Calculated properties

Pb2Cd6Se7S (Cm) was studied in MACE-MPA-0 (machine-learned potential), where its formation energy equals -0.50 eV per atom.
In5Sb3S3 (Pmm2) was studied in DFT (r2SCAN), where its formation energy equals -0.40 eV per atom.